| Crystal | Symmetry | Functional | Mean electron velocity over the first 50 nm of travel (E = 100 kV/cm) [10⁷ cm/s] | v_drift (electrons, F = 100 kV/cm) [10⁷ cm/s] |
|---|---|---|---|---|
| AgInSiSe4 | I-4 | ensemble Monte Carlo (on r2SCAN's valleys corrected by HSE06) | 2.28 | 0.88 |